First-principles data

Task: estimate the RPBE//rev-vdW-DF2 result for CH₂N* → HCN* + H* on the Si/Ti-terminated C54-TiSi₂(131) surface (lattice parameters a < b < c) (remark: not checked against measurements; the surface itself rearranges).
Answer: energy of reaction with all species adsorbed separately 0.81 eV

Task: estimate the optB88-vdW//r2SCAN+rVV10 result for the reaction HfCp2Cl2 → Hf(C5H5)2Cl* + Cl* (HfCp2Cl2 = dichlorobis(cyclopentadienyl)hafnium) on bare Ru(0001) (1.01 nm² cell) (remark: not checked against measurements; other bonds change too).
Answer: ΔE_rxn (separated reactants → adsorbed products) -1.97 eV